DFT results

Compound  Space group  Theory  Result
TiNbAlC  P-3m1  r2SCAN  quadrupole coupling size (Nb) 26.3 MHz; highest NQR line (Nb) 4.38 MHz; field gradient Vzz (Al) -4.38 ×10²¹ V/m²; field gradient's asymmetry (Al) 0.00; quadrupole coupling size (Al) 15.5 MHz; highest NQR line (Al) 4.66 MHz
Y3Mg3CuZn2  P-62m  r2SCAN  quadrupole coupling size (Zn) 2.43 MHz; highest NQR line (Zn) 0.730 MHz
Mg3Ni2Cu  Cmmm  r2SCAN  quadrupole coupling size (Cu) 8.71 MHz; highest NQR line (Cu) 4.36 MHz
La6NiGa2  P-62m  r2SCAN  quadrupole coupling size (Ga) 24.7 MHz; highest NQR line (Ga) 12.3 MHz
TaPd5Zn  P4/mmm  r2SCAN  quadrupole coupling size (Zn) 4.29 MHz; highest NQR line (Zn) 1.29 MHz
Mg2SbN  P63/mmc  r2SCAN  quadrupole coupling size (Sb) 688 MHz; highest NQR line (Sb) 207 MHz; field gradient Vzz (N) 2.17 ×10²¹ V/m²; field gradient's asymmetry (N) 0.00; quadrupole coupling size (N) 1.07 MHz; highest NQR line (N) 0.806 MHz
Hf2Ni9Ge  P4/mmm  r2SCAN  quadrupole coupling size (Ge) 1.83 MHz; highest NQR line (Ge) 0.304 MHz
Ti2VGa3  Immm  r2SCAN  quadrupole coupling size (V) 6.74 MHz; highest NQR line (V) 1.43 MHz
Sc6CrBi2  P-62m  r2SCAN  quadrupole coupling size (Bi) 39.6 MHz; highest NQR line (Bi) 6.59 MHz
BiCuO(AsO4)  P-1  r²SCAN+U  quadrupole coupling size (Cu) 102 MHz; highest NQR line (Cu) 52.2 MHz; field gradient Vzz (As) -2.75 ×10²¹ V/m²; field gradient's asymmetry (As) 0.71; quadrupole coupling size (As) 20.7 MHz; highest NQR line (As) 11.2 MHz
MnCoB  Pnma  r2SCAN  quadrupole coupling size (Co) 46.3 MHz; highest NQR line (Co) 9.69 MHz; field gradient Vzz (B) -0.35 ×10²¹ V/m²; field gradient's asymmetry (B) 0.20; quadrupole coupling size (B) 0.346 MHz; highest NQR line (B) 0.174 MHz
BiInSnBr6  P-31c  r²SCAN+rVV10  quadrupole coupling size (Br) 147 MHz; highest NQR line (Br) 79.8 MHz
K2ZrI2Cl4  I4/mmm  r²SCAN+rVV10  quadrupole coupling size (Zr) 42.0 MHz; highest NQR line (Zr) 12.6 MHz; field gradient Vzz (I) 16.9 ×10²¹ V/m²; field gradient's asymmetry (I) 0.00; quadrupole coupling size (I) 281 MHz; highest NQR line (I) 84.4 MHz
Sr3N2 (strontium nitride)  R-3c  r2SCAN  quadrupole coupling size (N) 0.569 MHz; highest NQR line (N) 0.427 MHz
BaTcO4Cl  C2/m  r2SCAN  quadrupole coupling size (Tc) 8.69 MHz; highest NQR line (Tc) 1.43 MHz; field gradient Vzz (Cl) 1.28 ×10²¹ V/m²; field gradient's asymmetry (Cl) 0.90; quadrupole coupling size (Cl) 2.52 MHz; highest NQR line (Cl) 1.42 MHz
Mn6NiPdN2  P4/mmm  r2SCAN  quadrupole coupling size (N) 0.249 MHz; highest NQR line (N) 0.212 MHz